First-principles data

DFT (PBEsol) run on polar orthorhombic (Pca21) Hf0.5Zr0.5O2 with Ce on 12.5% of the cation sites, (111) film at -2% biaxial strain, one quasi-random Hf14Zr14Ce4O64 cell, single domain, axis 1 the long one and 3 along the polarization as counted from fluorite (remark: not checked against measurements) finished: C44 = 79 GPa, C55 = 81 GPa, C66 = 117 GPa
r2SCAN+rVV10 run on polar orthorhombic (space group No. 29) Hf0.5Zr0.5O2 co-substituted with Al (6.25% of cation sites) and Gd (6.25% of cation sites) plus compensating O-site vacancies (3.12% of O sites), stress-free, one quasi-random Hf14Zr14Al2Gd2O62 cell, single domain, axis 1 the long one and 3 along the polarization as counted from fluorite (remark: not checked against measurements) finished: C44 = 56 GPa, C55 = 56 GPa, C66 = 90 GPa
DFT-LDA run on polar orthorhombic Hf0.5Zr0.5O2 (space group Pca2₁), (001) film at +2% biaxial strain, one quasi-random Hf16Zr16O64 cell, single domain, axis 1 the long one and 3 along the polarization as counted from fluorite (remark: not checked against measurements) finished: C44 = 88 GPa, C55 = 84 GPa, C66 = 118 GPa
r2SCAN meta-GGA run on polar orthorhombic (space group No. 29) Hf0.5Zr0.5O2 co-substituted with La (3.12% of cation sites) and Sc (3.12% of cation sites) plus compensating O-site vacancies (1.56% of O sites), stress-free, one quasi-random Hf15Zr15LaScO63 cell, single domain, axis 1 the long one and 3 along the polarization as counted from fluorite (remark: not checked against measurements) finished: C44 = 87 GPa, C55 = 81 GPa, C66 = 114 GPa
r2SCAN+rVV10 run on Ba-doped polar orthorhombic Hf0.5Zr0.5O2 (Pca2₁) with Ba on 6.25% of cation sites and charge-compensating vacancies on 3.12% of O sites, (111) film at +2% biaxial strain, one quasi-random Hf15Zr15Ba2O62 cell, single domain, axis 1 the long one and 3 along the polarization as counted from fluorite (remark: not checked against measurements; the polar phase is strongly distorted) finished: C44 = 76 GPa, C55 = 51 GPa, C66 = 67 GPa
r2SCAN+rVV10 run on Pca2₁ ZrO2 with 6.25% Ge on the cation sites, (111) film at 0% biaxial strain, one quasi-random Zr30Ge2O64 cell, single domain, axis 1 the long one and 3 along the polarization as counted from fluorite (remark: not checked against measurements) finished: C44 = 80 GPa, C55 = 65 GPa, C66 = 103 GPa
DFT (PBEsol) run on polar orthorhombic (space group No. 29) ZrO2 with Sc on 6.25% of cation sites, compensating V_O on 1.56% and uncompensated V_O on 1.56% of O sites, stress-free, one quasi-random Zr30Sc2O62 cell, single domain, axis 1 the long one and 3 along the polarization as counted from fluorite (remark: not checked against measurements) finished: C44 = 73 GPa, C55 = 77 GPa, C66 = 105 GPa
DFT-LDA run on Ca-doped polar orthorhombic Hf0.5Zr0.5O2 (Pca2₁) with Ca on 6.25% of cation sites and charge-compensating vacancies on 3.12% of O sites, (111) film at -2% biaxial strain, one quasi-random Hf15Zr15Ca2O62 cell, single domain, axis 1 the long one and 3 along the polarization as counted from fluorite (remark: not checked against measurements) finished: C44 = 84 GPa, C55 = 79 GPa, C66 = 113 GPa
r2SCAN+rVV10 run on polar orthorhombic ZrO2 (space group Pca2₁), (111) film at 0% biaxial strain, single domain, axis 1 the long one and 3 along the polarization as counted from fluorite (remark: not checked against measurements) finished: C44 = 88 GPa, C55 = 91 GPa, C66 = 127 GPa
DFT (PBEsol) run on polar orthorhombic (Pca21) Hf0.5Zr0.5O2 with Al on 12.5% of the cation sites and W on 6.25% of the cation sites, stress-free, one quasi-random Hf13Zr13Al4W2O64 cell, single domain, axis 1 the long one and 3 along the polarization as counted from fluorite (remark: not checked against measurements) finished: C44 = 65 GPa, C55 = 40 GPa, C66 = 89 GPa
DFT-LDA run on HfO2:(Y,Ta) in the polar Pca2₁ phase, on 3.12% and 3.12% of cation sites respectively, stress-free, one quasi-random Hf30YTaO64 cell, single domain, axis 1 the long one and 3 along the polarization as counted from fluorite (remark: not checked against measurements) finished: C44 = 95 GPa, C55 = 100 GPa, C66 = 142 GPa
DFT (PBEsol) run on Pca2₁ Hf0.5Zr0.5O2 with 6.25% Ti on the cation sites, stress-free, one quasi-random Hf15Zr15Ti2O64 cell, single domain, axis 1 the long one and 3 along the polarization as counted from fluorite (remark: not checked against measurements) finished: C44 = 83 GPa, C55 = 80 GPa, C66 = 123 GPa
DFT (PBEsol) run on polar orthorhombic (Pca21) Hf0.5Zr0.5O2 with Bi on 12.5% of the cation sites and compensating vacancies on 3.12% of the O sites, stress-free, one quasi-random Hf14Zr14Bi4O62 cell, single domain, axis 1 the long one and 3 along the polarization as counted from fluorite (remark: not checked against measurements) finished: C44 = 74 GPa, C55 = 41 GPa, C66 = 93 GPa
r2SCAN+rVV10 run on Al-doped polar orthorhombic ZrO2 (Pca2₁) with Al on 6.25% of cation sites and charge-compensating vacancies on 1.56% of O sites, (111) film at +1% biaxial strain, one quasi-random Zr30Al2O63 cell, single domain, axis 1 the long one and 3 along the polarization as counted from fluorite (remark: not checked against measurements) finished: C44 = 66 GPa, C55 = 47 GPa, C66 = 83 GPa
DFT-LDA run on Hf0.5Zr0.5O2:(In,Ta) in the polar Pca2₁ phase, on 12.5% and 12.5% of cation sites respectively, stress-free, one quasi-random Hf12Zr12In4Ta4O64 cell, single domain, axis 1 the long one and 3 along the polarization as counted from fluorite (remark: not checked against measurements) finished: C44 = 88 GPa, C55 = 88 GPa, C66 = 127 GPa
r2SCAN+rVV10 run on Mg-doped polar orthorhombic HfO2 (Pca2₁) with Mg on 3.12% of cation sites and charge-compensating vacancies on 1.56% of O sites, (001) film at +2% biaxial strain, one quasi-random Hf31MgO63 cell, single domain, axis 1 the long one and 3 along the polarization as counted from fluorite (remark: not checked against measurements) finished: C44 = 86 GPa, C55 = 70 GPa, C66 = 108 GPa
DFT (PBEsol) run on O-deficient orthorhombic Pca2_1 HfO2 with uncompensated vacancies on 1.56% of the O sites, (111) film at 0% biaxial strain, Hf32O63 cell, single domain, axis 1 the long one and 3 along the polarization as counted from fluorite (remark: not checked against measurements) finished: C44 = 91 GPa, C55 = 93 GPa, C66 = 134 GPa
r2SCAN+rVV10 run on polar orthorhombic (Pca21) ZrO2 with La on 6.25% of the cation sites, Y on 6.25% of the cation sites and compensating vacancies on 3.12% of the O sites, stress-free, one quasi-random Zr28La2Y2O62 cell, single domain, axis 1 the long one and 3 along the polarization as counted from fluorite (remark: not checked against measurements; the polar phase is strongly distorted) finished: C44 = 53 GPa, C55 = 53 GPa, C66 = 73 GPa
r2SCAN meta-GGA run on Gd-doped polar orthorhombic Hf0.5Zr0.5O2 (Pca2₁) with Gd on 6.25% of cation sites and charge-compensating vacancies on 1.56% of O sites, stress-free, one quasi-random Hf15Zr15Gd2O63 cell, single domain, axis 1 the long one and 3 along the polarization as counted from fluorite (remark: not checked against measurements) finished: C44 = 85 GPa, C55 = 76 GPa, C66 = 112 GPa
r2SCAN+rVV10 run on Ba-doped polar orthorhombic ZrO2 (Pca2₁) with Ba on 3.12% of cation sites and charge-compensating vacancies on 1.56% of O sites, (001) film at +1% biaxial strain, one quasi-random Zr31BaO63 cell, single domain, axis 1 the long one and 3 along the polarization as counted from fluorite (remark: not checked against measurements) finished: C44 = 82 GPa, C55 = 75 GPa, C66 = 103 GPa
r2SCAN+rVV10 run on Fe-doped polar orthorhombic Hf0.5Zr0.5O2 (Pca2₁) with Fe on 12.5% of cation sites and charge-compensating vacancies on 3.12% of O sites, stress-free, one quasi-random Hf14Zr14Fe4O62 cell, single domain, axis 1 the long one and 3 along the polarization as counted from fluorite (remark: not checked against measurements) finished: C44 = 75 GPa, C55 = 58 GPa, C66 = 90 GPa
r2SCAN+rVV10 run on polar orthorhombic (Pca21) ZrO2 with Ce on 6.25% of the cation sites, (111) film at 0% biaxial strain, one quasi-random Zr30Ce2O64 cell, single domain, axis 1 the long one and 3 along the polarization as counted from fluorite (remark: not checked against measurements) finished: C44 = 85 GPa, C55 = 84 GPa, C66 = 119 GPa
r2SCAN+rVV10 run on Ca-doped polar orthorhombic ZrO2 (Pca2₁) with Ca on 3.12% of cation sites and charge-compensating vacancies on 1.56% of O sites, (001) film at +3% biaxial strain, one quasi-random Zr31CaO63 cell, single domain, axis 1 the long one and 3 along the polarization as counted from fluorite (remark: not checked against measurements) finished: C44 = 72 GPa, C55 = 42 GPa, C66 = 77 GPa
DFT (PBEsol) run on Gd-doped polar orthorhombic ZrO2 (Pca2₁) with Gd on 6.25% of cation sites and charge-compensating vacancies on 1.56% of O sites, (111) film at +2% biaxial strain, one quasi-random Zr30Gd2O63 cell, single domain, axis 1 the long one and 3 along the polarization as counted from fluorite (remark: not checked against measurements) finished: C44 = 63 GPa, C55 = 49 GPa, C66 = 84 GPa